First-principles data

Task: estimate the r2SCAN result for K<sub>5</sub>BaH<sub>7</sub> (Cmcm, orthorhombic).
Answer: electric field gradient (EFG) V<sub>zz</sub> at barium nuclei -8.43 ×10²¹ V/m², asymmetry parameter of the electric field gradient at Ba 0.23, abs(C<sub>Q</sub>) for Ba 48.1 MHz and highest Ba NQR frequency 24.3 MHz